Relaxed structures from a DFT study of tricarbonyl(1,3-cyclohexadiene)ruthenium adsorbed on bare W(110)

They can include metastable forms and reference structures, such as a clean host or a free molecule. Learned potentials proposed many of the starting structures, and made any amorphous part.

A slab (C9H8O3RuW64), relaxed in r2SCAN+rVV10 with the first 32 atoms held:
85
Lattice="10.9511 0 0 -3.6504 10.3248 0 0 0 28" pbc="T T F"
W 0.913 1.291 5
W 3.65 1.291 5
W 6.388 1.291 5
W 9.126 1.291 5
W 0 3.872 5
W 2.738 3.872 5
W 5.476 3.872 5
W 8.213 3.872 5
W -0.913 6.453 5
W 1.825 6.453 5
W 4.563 6.453 5
W 7.301 6.453 5
W -1.825 9.034 5
W 0.913 9.034 5
W 3.65 9.034 5
W 6.388 9.034 5
W 0 0 7.235
W 2.738 0 7.235
W 5.476 0 7.235
W 8.213 0 7.235
W -0.913 2.581 7.235
W 1.825 2.581 7.235
W 4.563 2.581 7.235
W 7.301 2.581 7.235
W -1.825 5.162 7.235
W 0.913 5.162 7.235
W 3.65 5.162 7.235
W 6.388 5.162 7.235
W -2.738 7.744 7.235
W 0 7.744 7.235
W 2.738 7.744 7.235
W 5.476 7.744 7.235
W 0.017 3.878 9.449
W -0.917 6.437 9.448
W 0.909 1.298 9.492
W 3.654 1.264 9.472
W 6.383 1.292 9.464
W 9.124 1.298 9.481
W 2.751 3.855 9.498
W 5.48 3.873 9.492
W 8.233 3.899 9.455
W 1.832 6.447 9.491
W 4.57 6.445 9.506
W 7.3 6.469 9.453
W -1.826 9.037 9.475
W 0.909 9.029 9.469
W 3.632 9.027 9.476
W 6.371 9.041 9.485
W 1.845 2.583 11.631
W 7.322 2.611 11.572
W -1.822 5.162 11.579
W 0.933 5.159 11.63
W -0.037 7.708 11.601
W 8.172 7.74 11.611
W 5.461 7.763 11.645
W -3.611 10.278 11.631
W 8.22 0.01 11.706
W 4.563 2.551 11.728
W 3.607 5.185 11.671
W 2.784 7.738 11.718
W -0.914 10.311 11.713
W 1.83 10.267 11.719
W -0.909 2.602 11.763
W 6.407 5.15 11.79
C 8.588 1.496 13.203
C 5.841 3.375 13.211
C 0.318 9.15 13.385
H -0.05 8.045 13.524
C 1.798 9.086 13.594
O 9.683 2.051 13.701
O 6.006 4.601 13.707
H 2.145 8.003 13.704
H 2.255 0.197 13.764
Ru 6.676 1.629 13.839
C -0.552 9.984 14.318
H 3.675 1.706 14.651
C 2.369 9.874 14.685
H -1.127 9.305 14.954
C 3.816 0.736 15.141
H 3.34 9.561 15.057
C 5.278 0.482 15.393
C 7.302 2.445 15.418
H 3.311 0.818 16.108
O 7.701 2.995 16.343
H 5.656 0.801 16.355

The free adsorbate (C9H8O3Ru), relaxed in r2SCAN+rVV10:
21
C9H8O3Ru
Ru 1.033 0.519 -0.252
C -1.803 0.026 0.884
C -1.851 -0.567 -0.532
C -0.465 -0.941 -1.012
C 0.442 -1.591 -0.112
C 0.486 -1.043 1.191
C -0.382 0.078 1.405
H -2.414 -0.572 1.571
H -2.226 1.031 0.895
H -2.488 -1.459 -0.554
H -2.294 0.141 -1.234
H -0.399 -1.237 -2.054
H 1.13 -2.369 -0.42
H 1.208 -1.384 1.922
H -0.25 0.613 2.34
C 0.117 2.067 -0.885
O -0.498 2.962 -1.249
C 2.259 0.298 -1.706
O 2.967 0.149 -2.593
C 2.337 1.379 0.853
O 3.091 1.898 1.542

A slab (C9H8O3RuW64), relaxed in rev-vdW-DF2 with the first 32 atoms held:
85
Lattice="10.9873 0 0 -3.6624 10.3589 0 0 0 28.0924" pbc="T T F"
W 0.916 1.295 5.016
W 3.662 1.295 5.016
W 6.409 1.295 5.016
W 9.156 1.295 5.016
W 0 3.885 5.016
W 2.747 3.885 5.016
W 5.494 3.885 5.016
W 8.24 3.885 5.016
W -0.916 6.474 5.016
W 1.831 6.474 5.016
W 4.578 6.474 5.016
W 7.325 6.474 5.016
W -1.831 9.064 5.016
W 0.916 9.064 5.016
W 3.662 9.064 5.016
W 6.409 9.064 5.016
W 0 0 7.259
W 2.747 0 7.259
W 5.494 0 7.259
W 8.24 0 7.259
W -0.916 2.59 7.259
W 1.831 2.59 7.259
W 4.578 2.59 7.259
W 7.325 2.59 7.259
W -1.831 5.179 7.259
W 0.916 5.179 7.259
W 3.662 5.179 7.259
W 6.409 5.179 7.259
W -2.747 7.77 7.259
W 0 7.77 7.259
W 2.747 7.77 7.259
W 5.494 7.77 7.259
W 0.911 1.303 9.52
W 3.666 1.269 9.5
W 6.403 1.297 9.491
W 9.153 1.302 9.511
W 0.017 3.89 9.478
W 2.761 3.866 9.527
W 5.498 3.885 9.521
W 8.261 3.913 9.483
W -0.921 6.457 9.475
W 1.837 6.469 9.52
W 4.585 6.467 9.535
W 7.322 6.49 9.482
W -1.831 9.066 9.504
W 0.912 9.058 9.493
W 3.644 9.057 9.505
W 6.39 9.071 9.514
W 7.343 2.617 11.603
W -1.828 5.18 11.617
W -0.035 7.732 11.631
W 8.2 7.763 11.646
W 8.252 0.01 11.745
W 1.851 2.591 11.667
W 0.93 5.175 11.664
W 3.612 5.201 11.697
W 5.482 7.788 11.682
W -3.622 10.308 11.659
W -0.916 10.346 11.738
W -0.909 2.608 11.792
W 4.576 2.564 11.767
W 6.423 5.169 11.822
W 2.794 7.767 11.75
W 1.835 10.302 11.751
C 8.61 1.515 13.24
C 5.869 3.381 13.25
C 0.306 9.181 13.422
H -0.069 8.071 13.565
C 1.791 9.118 13.634
O 9.704 2.079 13.745
H 2.14 8.028 13.748
H 2.238 0.186 13.797
O 6.051 4.609 13.754
Ru 6.692 1.618 13.883
C -0.566 10.02 14.356
H 3.673 1.723 14.646
C 2.361 9.912 14.728
H -1.136 9.338 15.011
H 3.324 9.579 15.127
C 3.811 0.756 15.163
C 5.275 0.5 15.428
C 7.318 2.425 15.476
H 3.296 0.863 16.131
H 5.641 0.811 16.407
O 7.718 2.969 16.414

A slab (C9H8O3RuW64), relaxed in vdW-DF2 with the first 32 atoms held:
85
Lattice="11.2424 0 0 -3.7475 10.5994 0 0 0 28.7448" pbc="T T F"
W 0.937 1.325 5.133
W 3.747 1.325 5.133
W 6.558 1.325 5.133
W 9.369 1.325 5.133
W 0 3.975 5.133
W 2.811 3.975 5.133
W 5.622 3.975 5.133
W 8.431 3.975 5.133
W -0.937 6.625 5.133
W 1.873 6.625 5.133
W 4.684 6.625 5.133
W 7.495 6.625 5.133
W -1.874 9.274 5.133
W 0.937 9.274 5.133
W 3.747 9.274 5.133
W 6.558 9.274 5.133
W 0 0 7.428
W 2.811 0 7.428
W 5.622 0 7.428
W 8.431 0 7.428
W -0.937 2.65 7.428
W 1.873 2.65 7.428
W 4.684 2.65 7.428
W 7.495 2.65 7.428
W -1.874 5.299 7.428
W 0.937 5.299 7.428
W 3.747 5.299 7.428
W 6.558 5.299 7.428
W -2.811 7.95 7.428
W 0 7.95 7.428
W 2.811 7.95 7.428
W 5.622 7.95 7.428
W 0.93 1.334 9.743
W 3.752 1.299 9.725
W 6.549 1.327 9.724
W 9.366 1.333 9.742
W 0.018 3.98 9.701
W 2.828 3.953 9.749
W 5.63 3.976 9.747
W 8.452 4.003 9.708
W -0.942 6.611 9.7
W 1.879 6.619 9.739
W 7.492 6.64 9.701
W -1.876 9.278 9.724
W 0.936 9.266 9.726
W 3.725 9.269 9.729
W 6.537 9.284 9.738
W 4.691 6.616 9.753
W 1.905 2.632 11.943
W 7.515 2.674 11.882
W 0.945 5.292 11.928
W 9.369 5.296 11.89
W -0.042 7.909 11.905
W 8.391 7.945 11.914
W 5.61 7.975 11.946
W -3.671 10.539 11.938
W 8.446 0.017 12.029
W 3.68 5.327 11.955
W 2.861 7.943 12.012
W -0.924 10.588 11.987
W 4.686 2.619 12.054
W -0.923 2.679 12.075
W 6.575 5.298 12.09
W 1.873 10.534 12.062
C 8.797 1.519 13.577
C 5.998 3.445 13.579
H -0.059 8.277 13.887
C 0.289 9.37 13.874
C 1.805 9.309 14.012
O 9.901 2.093 14.055
O 6.162 4.69 14.053
H 2.174 8.245 14.082
Ru 6.865 1.71 14.26
H -1.5 10.193 14.869
H 3.786 1.473 15.086
C -0.459 9.958 15.11
C 2.418 10.062 15.123
H 3.421 9.765 15.413
C 3.98 0.6 15.717
C 5.47 0.364 15.906
C 7.481 2.582 15.881
H -0.488 9.168 15.873
H 3.53 0.821 16.689
H 5.916 0.694 16.834
O 7.868 3.151 16.81
